First-principles data

CdZnSeTe in Cc by HSE06 => calculated band gap 1.7 eV
vanadium iridium telluride (V₂IrTe₆) in C2/m, No. 12, (100) surface, 9.6 Å thick film by PBEsol => calculated band gap 0.0 eV
bismuth telluride (Bi₃Te₄) in R3̄m, No. 166 by rev-vdW-DF2 => calculated band gap 0.0 eV
SrLa5Ag6 in Cmmm, (100) surface, 8.0 Å film by HSE06 => calculated band gap 0.0 eV
intermetallic V₃Au₂(110) surface in I4/mmm, No. 139, 8.6 Å thick film by HISS => calculated band gap 0.0 eV
ordered In₀.₄Ga₀.₆As₀.₂Sb₀.₈ in R3m, No. 160 by HSE06 => calculated band gap 0.2 eV
ordered SrZn₀.₅Hg₀.₅O₂ in P2/m, No. 10 by HSE06 => calculated band gap 3.9 eV
calcium nitride (Ca₃N₂) in C2/m, No. 12, (100) surface, 12.1 Å thick film by HSE12s => calculated band gap 1.1 eV [experimental value: bulk Ca3N2 (α, anti-bixbyite, Ia-3): band gap = 1.55 eV]
ordered Mg₀.₂₅Cd₀.₂₅Zn₀.₂₅Hg₀.₂₅S in I4̄, No. 82 by WC (remark: doubtful) => calculated band gap 0.0 eV
Y₂SSeH₂(112̄0) surface in P3̄m1, No. 164, 9.4 Å thick film by HSE06 => calculated band gap 2.8 eV
tantalum cobalt iridium germanide (Ta₄Co₃IrGe₄) in R3m, No. 160 by r2SCAN => calculated band gap 0.0 eV
ScSbS₃ in C2/m, No. 12 by B3PW91 => calculated band gap 1.4 eV
ordered ZrZnGa₀.₅Al₀.₅, (11-20) film, around 8 angstroms thick, outermost aluminum swapped out for tin by MS0 => calculated band gap 0.0 eV
intermetallic Ag₅In₂Sn₂(010) surface in P1̄, No. 2, 15.2 Å thick film by HISS => calculated band gap 0.0 eV
intermetallic MgIn₂(010) surface in Cm, No. 8, 8.4 Å thick film by HSEsol => calculated band gap 0.0 eV
nickel copper selenide (Ni₄CuSe₈) in F4̄3m, No. 216, (001) surface, 14.8 Å thick film by HSE06 => calculated band gap 0.0 eV
rhombohedral LaOF in R3̄m, No. 166 by TM => calculated band gap 4.2 eV
intermetallic V₄Ru₄Ir₅(100) surface in I4/m, No. 87, 4.8 Å thick film by r2SCAN => calculated band gap 0.0 eV
Fe₂Ca₂Ge₂N in C2/m, No. 12 by r2SCAN => calculated band gap 0.0 eV
AlCuSSe(010) surface in Cc, No. 9, 7.6 Å thick film by HSE06 => calculated band gap 2.9 eV
intermetallic TiNbPd₁₄ in Cmmm, No. 65 by r2SCAN+SOC => calculated band gap 0.0 eV
LaInSe2 in Pmc21 by r2SCAN0 => calculated band gap 1.2 eV
cadmium magnesium sulfide (CdMg₂S₃) in Cm, No. 8 by vdW-DF3-opt1 => calculated band gap 2.1 eV
intermetallic Nb₈Pt(100) surface in I4/mmm, No. 139, 9.7 Å thick film by PBEsol => calculated band gap 0.0 eV